Calculated properties

Calculations on neutral Cu on the Al site in Al2Cu3Y (P6/mmm) (36 atoms per supercell, pure elements as reference) with DFT-HSE06 (remark: doubtful: it includes the strain energy of another functional's geometry) yield a ΔEf of 0.68 eV.

Calculations on neutral Sc on the Pd site (site 3 of 5) in Pd14ScV (P4/mmm) (32 atoms per supercell, pure elements as reference) with DFT-PBEsol yield a ΔEf of -2.93 eV.

Calculations on a neutral Ga vacancy (site 1 of 4) in Ga4In4SeTe7 (Pm) (32 atoms per supercell, pure elements as reference) with rVV10 yield a ΔEf of 1.56 eV.

With DFT-PBEsol, we obtain for neutral Co on the Cu site (next to 5 Al, 2 Co and 4 Cu) in Al4CoCu5 (C2/m) (30 atoms per supercell, pure elements as reference) a ΔEf of -0.16 eV.

With PET-OMat-S (machine-learned potential), we obtain for a neutral Ca vacancy in CaPb3 (Pm-3m) (supercell of 32 atoms, under calcium-rich conditions) a ΔEf of 1.60 eV.

With r2SCAN+D3(BJ), we obtain for neutral Be on the Si site in melilite-type Be2O7SiY2 (48 atoms per supercell, pure elements as reference) a ΔEf of 6.96 eV.

With DFT-r2SCAN, we obtain for neutral B on the Ni site (site 2 of 3) in B3Ni7 (P63mc) (supercell of 40 atoms, under nickel-rich conditions) a ΔEf of 2.85 eV.

With DFT (LDA), we obtain for a neutral Rh vacancy in MnNb6Rh (Pm-3) (32 atoms per supercell, pure elements as reference) (remark: doubtful: it includes the strain energy of another functional's geometry) a ΔEf of 4.84 eV.

Calculations on a neutral Sb vacancy in Au2BaSbSn (I-4m2) (25 atoms per supercell, pure elements as reference) with PET-OMat-S (machine-learned potential) yield a ΔEf of 0.76 eV.

With DFT-PBEsol, we obtain for a neutral native Sr interstitial in Pd4Si2Sr (P42/mnm) (28 atoms per supercell, pure elements as reference) (remark: doubtful: the cell, or its vacuum, may be too small for this result) a ΔEf of 3.26 eV.

With MS1, we obtain for neutral Li on the Nb site in Li5NbO5 (C2/c) (44 atoms per supercell, pure elements as reference) (remark: doubtful: it includes the strain energy of another functional's geometry) a ΔEf of 11.02 eV.

With optPBE-vdW, we obtain for a neutral S vacancy (site 4 of 5) in Ti2Mo2S5Se3 (P3m1) (36-atom cell, from the pure elements) (remark: doubtful: it includes the strain energy of another functional's geometry) a ΔEf of 3.28 eV.